Simulation summary

At the r²SCAN level, AlMnSi (Fdd2) shows a magnetic moment of 0.0 μB per atom.
According to r²SCAN, Tl<sub>2</sub>Sb (I4/mmm) has a magnetic moment of 0.0 μB per atom.
According to r²SCAN+rVV10, NbSnSe<sub>2</sub> (P-6m2) has a ρ of 6.56 g/cm^3, a signed distance to the hull of all other phases (positive above) of 6 meV per atom, an atomisation energy per atom of 4.69 eV atom⁻¹ and a density of states at the Fermi level of 0.30 per eV per atom.
At the r²SCAN level, LaCoNiAl5 (Imm2) shows an E<sub>form</sub> of -0.6 eV atom⁻¹.
According to r²SCAN, Cu<sub>2</sub>PdLi (P4/mmm) has an electrical resistivity at 300 K of 4 μΩ·cm.
At the rev-vdW-DF2 level, NbBr<sub>2</sub>F<sub>2</sub> (Cmmm) shows an E<sub>form</sub> of -2.0 eV atom⁻¹.
According to r²SCAN, K2BeSiSe4 (I-42m) has a ρ of 3.64 g/cm^3, a signed distance to the hull of all other phases (positive above) of 46 meV per atom and an atomisation energy per atom of 3.58 eV atom⁻¹.
According to HSE06, lithium aluminum hydride (I-4) has a theoretical band gap of 6.4 eV.